formula, space group, case, theory, remark, result
alpha-quartz SiO2, P3221, "As on Si's site next to Mg on Si's site, charge -1, atom: Mg with 4 O at 1.86 to 1.99 Å, part of the defect", r2SCAN ΔSCF, "such values missed their lab check, which had only other elements; the frozen core may make Mg's shifts 10 to 20% too large", ΔEB(Mg 2p) relative to Mg_Si (q = -2) 1.28 eV; Mg 2p initial-state CLS vs. Mg_Si (q = -2) 1.29 eV; final-state relaxation contribution to the Mg 2p BE shift (reference: Mg on the Si sublattice at charge -2) -0.01 eV
zinc(II) oxide, -, "H–Mg defect pair (H_i–Mg_Zn), charge +1, atom: Mg with 4 O at 1.94 to 2.00 Å, part of the defect", HSE06 ΔSCF on r2SCAN geometries, "such values missed their lab check, which had only other elements; the frozen core may make Mg's shifts 10 to 20% too large", ΔEB(Mg 2p) relative to Mg_Zn (q = 0) 0.71 eV
magnesia, -, "vacancy–F defect pair (V_Mg–F_O), charge -1, atom: Mg with 5 O at 2.02 to 2.14 Å and 1 F at 2.18 Å, 2.2 Å from the defect", r2SCAN ΔSCF, "such values missed their lab check, which had only other elements; the frozen core may make Mg's shifts 10 to 20% too large", binding-energy shift of the Mg 2p photoemission peak from its position in the defect-free material 0.00 eV; initial-state contribution to the Mg 2p core-level shift relative to the perfect crystal -0.06 eV; final-state term of the Mg 2p CLS (referenced to the defect-free bulk) 0.06 eV
IGZO, P2/m, "Mg–Al defect pair (Mg_Zn–Al_Ga), Ga and Zn ordered in rows, charge 0, atom: Mg with 5 O at 1.97 to 2.20 Å, part of the defect", HSE06 ΔSCF on r2SCAN geometries, "such values missed their lab check, which had only other elements; the frozen core may make Mg's shifts 10 to 20% too large", ΔEB(Mg 2p) relative to Mg_Zn (q = 0) 0.02 eV
anatase titania, -, "substitutional Mg impurity at the Ti site, charge 0, atom: Mg with 6 O at 1.94 to 2.51 Å, part of the defect", PBEsol ΔSCF on r2SCAN geometries, "such values missed their lab check, which had only other elements; metastable, as the same atoms form a lower defect; the frozen core may make Mg's shifts 10 to 20% too large", ΔEB(Mg 2p) relative to Mg_Ti (q = -2) 0.48 eV
wurtzite GaN, P63mc, "Mg on Ga's site next to interstitial F, charge -2, atom: Mg with 1 F at 1.88 Å and 4 N at 2.05 to 2.14 Å, part of the defect", HSE06 ΔSCF on r2SCAN geometries, "such values missed their lab check, which had only other elements; the frozen core may make Mg's shifts 10 to 20% too large", ΔEB(Mg 2p) relative to Mg_Ga (q = -1) -0.30 eV
beta-silicon nitride, -, "vacancy–Mg defect pair (V_N–Mg_Si), charge +1, on the N site with 3 Si at 1.73 Å, atom: Mg with 3 N at 1.90 to 1.91 Å, part of the defect", PBEsol ΔSCF on r2SCAN geometries, "such values missed their lab check, which had only other elements; the frozen core may make Mg's shifts 10 to 20% too large", ΔEB(Mg 2p) relative to Mg_Si (q = -2) 2.66 eV